Q: What does HSE06 with spin–orbit coupling give for n-type carriers in Cd4BeS5 [#82]?
A: The thermoelectric power (TEP) at 600 K with doping of 1e+18 per cubic centimetre is -380 μV K⁻¹, the thermoelectric power (TEP) at 600 K with doping of 1e+19 per cubic centimetre is -193 μV K⁻¹ and the thermoelectric power (TEP) at 600 K with doping of 1e+20 per cubic centimetre is -62 μV K⁻¹.